First-principles data

Calculations on Si: the Si(001) surface with 1 P and 1 H added, structure 77c545 with PBEsol yield an energy from the start of 0.51 eV.